First-principles data

An In atom (bonded to 5 O at 2.07 to 2.24 Å) in amorphous phase of In-Ga-Zn-O with 2:1:2 cation stoichiometry (defect-free, melt-quenched sample 6) was studied in r2SCAN with semicore states (remark: such values missed their lab check, which had only other elements; a learned potential made the glass), where its quadrupole coupling C_Q of ¹¹⁵In equals 278 MHz. Within HSE06 on r2SCAN geometries, an In atom (bonded to 6 O; 3.48 Å from the defect) at an O vacancy (charge +2; the missing O was bonded to 2 In and 1 Ga; nearest metals In at 2.0 Å, In at 2.1 Å, Ga at 2.4 Å, In at 2.9 Å and Ga at 3.4 Å) in amorphous In-Ga-O with In:Ga = 2:1 (remark: such values missed their lab check, which had only other elements; a learned potential made the glass; includes a lasting rearrangement of the glass) is found to have a quadrupole coupling C_Q of ¹¹⁵In of -173 MHz. An In atom (bonded to 5 O; 3.29 Å from the defect) at interstitial H (charge -1; as a hydroxyl; nearest metals In at 2.6 Å, In at 2.6 Å, In at 2.7 Å, Zn at 2.9 Å and In at 2.9 Å) in amorphous In-Zn-O with In:Zn = 5:1 was studied in LAK on r2SCAN geometries (remark: such values missed their lab check, which had only other elements; a learned potential made the glass; it may ionize in a larger cell; metals trap two of the electrons, and in HSE06 such forms are almost never as stable as charge +1; includes a lasting rearrangement of the glass), where its quadrupole coupling C_Q of ¹¹⁵In equals -179 MHz. Within LAK on r2SCAN geometries, an In atom (with a share of the trapped electrons; neighbours O at 2.13, 2.15, 2.25 and 2.25 Å; nearest metal In at 2.81 Å; 1.94 Å from the defect) at an O vacancy holding one H (charge -1; as H on metal; the missing O was bonded to 3 In and 1 Zn; nearest metals In at 1.9 Å, In at 2.1 Å, In at 2.6 Å, Zn at 2.7 Å and In at 2.9 Å) in amorphous In-Zn-O with In:Zn = 2:1 (remark: such values missed their lab check, which had only other elements; a learned potential made the glass; it may ionize in a larger cell; metals trap two of the electrons, and in HSE06 such forms are almost never as stable as charge +1) is found to have a quadrupole coupling C_Q of ¹¹⁵In of -204 MHz and a field-gradient asymmetry η of 0.74. An In atom (bonded to 5 O at 2.07 to 2.28 Å) in amorphous phase of In-Ga-Zn-O with 10:1:1 cation stoichiometry (defect-free, melt-quenched sample 5) was studied in LAK on r2SCAN geometries (remark: such values missed their lab check, which had only other elements; a learned potential made the glass), where its quadrupole coupling C_Q of ¹¹⁵In equals 263 MHz. An In atom (bonded to 6 O and 1 H; to 6 O without the defect; 2.35 Å from the defect) at interstitial H (charge -1; as H on metal; nearest metals Zn at 1.6 Å, In at 2.4 Å, Ga at 2.9 Å, In at 3.0 Å and In at 3.0 Å) in amorphous phase of In-Ga-Zn-O with 4:1:1 cation stoichiometry was studied in r2SCAN (remark: such values missed their lab check, which had only other elements; a learned potential made the glass; usually not the lowest form at this charge), where its quadrupole coupling C_Q of ¹¹⁵In equals 261 MHz and its field-gradient asymmetry η equals 0.35. An In atom (with a share of the trapped electrons; neighbours O at 2.03, 2.15 and 2.17 Å; nearest metal Zn at 2.50 Å; 1.77 Å from the defect) at an O vacancy with one H 3.4 Å away (charge -1; as H on metal; the missing O was bonded to 4 Zn; the metals nearest to the vacant site are In at 1.8 Å, Zn at 1.9 Å, Zn at 1.9 Å, Zn at 2.7 Å and Zn at 3.1 Å) in amorphous In-Zn-O with In:Zn = 1:3 was studied in r2SCAN (remark: such values missed their lab check, which had only other elements; a learned potential made the glass; it may ionize in a larger cell; metals trap two of the electrons, and in HSE06 such forms are almost never as stable as charge +1), where its quadrupole coupling C_Q of ¹¹⁵In equals -370 MHz and its field-gradient asymmetry η equals 0.64. An In atom (bonded to 5 O at 2.07 to 2.32 Å) in amorphous phase of In-Ga-Zn-O with 3:1:1 cation stoichiometry (defect-free, melt-quenched sample 8) was studied in LAK on r2SCAN geometries (remark: such values missed their lab check, which had only other elements; a learned potential made the glass), where its quadrupole coupling C_Q of ¹¹⁵In equals 217 MHz.